Computed values

r2SCAN with HSE06 band edges gives scheelite-type LuVO4 in I4_1/a (remark: only lower bounds) a p type limit above valence band of 1.27 eV and a n type limit below conduction band of -0.31 eV.
r2SCAN+rVV10 with HSE06 band edges gives wurtzite InP a p type limit above valence band of -0.54 eV and a n type limit below conduction band of -0.74 eV.
r2SCAN+rVV10 with HSE06 band edges predicts that I-Cu2WS4 in I-42m has a p type limit above valence band of -0.05 eV and a n type limit below conduction band of 0.17 eV.
r2SCAN+rVV10 with HSE06 band edges gives BaIn2Se4 in Fddd a p type limit above valence band of 0.09 eV and a n type limit below conduction band of 0.00 eV.
r2SCAN with HSE06 band edges predicts that Lu4Zr3O12 in P1 has a p type limit above valence band of 2.13 eV and a n type limit below conduction band of 1.13 eV.
r2SCAN+rVV10 with HSE06 band edges predicts that MgZnSe2 in Cm has a p type limit above valence band of -0.03 eV and a n type limit below conduction band of -0.07 eV.
r2SCAN with HSE06 band edges predicts that brookite TiO2 in Pbca has a p type limit above valence band of 1.65 eV and a n type limit below conduction band of -0.44 eV.
r2SCAN with HSE06 band edges predicts that orthorhombic Ca2Ge has a p type limit above valence band of -0.69 eV and a n type limit below conduction band of -0.51 eV.
r2SCAN with HSE06 band edges gives Cu2MgO4 in I41/a (remark: only lower bounds) a p type limit above valence band of 0.55 eV and a n type limit below conduction band of -1.11 eV.
r2SCAN+rVV10 with HSE06 band edges predicts that ScSbSe3 in P21/m has a p type limit above valence band of -0.56 eV and a n type limit below conduction band of 0.58 eV.
r2SCAN with HSE06 band edges predicts that cubic KY3F10 (remark: only lower bounds) has a p type limit above valence band of 0.49 eV and a n type limit below conduction band of 1.20 eV.
r2SCAN+rVV10 with HSE06 band edges gives BaMg2Bi2 in P-3m1 a p type limit above valence band of -0.15 eV and a n type limit below conduction band of -0.37 eV.